First-principles data

* orthorhombic WTaAl$_{2}$ in Cmmm: DFT (PBEsol) (remark: without LO-TO splitting) top zone-centre optical mode 358 cm⁻¹
* cubic TaAlF$_{6}$ in Fm$\bar{3}$m: DFT (PBEsol) (remark: without LO-TO splitting) top zone-centre optical mode 669 cm⁻¹
* cubic CsKS in F$\bar{4}$3m: MACE-MPA-0+D3(BJ) (machine-learned potential) (remark: without LO-TO splitting) top zone-centre optical mode 141 cm⁻¹
* monoclinic ordered Sc$_{3}$Al$_{0.5}$Ga$_{0.5}$Si$_{2}$ in C2/m, +1.6% biaxial strain in the (001) plane, other dimensions held: r2SCAN meta-GGA (remark: without LO-TO splitting) top zone-centre optical mode 377 cm⁻¹